Calculated properties

With PBEsol on HSE06 geometries, we obtain for a Ga dangling bond (backed by three N) with Ge in place of the Ga (charge 0; 0.4 Å into the GaN from the interface at the Ga face (0001) of GaN; nearest its centre are Ge at 0.0 Å, N at 2.0 Å and N at 2.0 Å) in a stack of SiO2 on polar GaN surfaces (remark: atoms' shifts narrowly missed their lab check; one small model of the interface) an initial-state ΔBE(Ga 2p) due to the defect (avg. of 2 atoms, 3.4 Å from defect center) of -0.01 eV and a defect-induced initial-state O 1s core-level shift for one atom 3.4 Å from the defect center of 0.03 eV.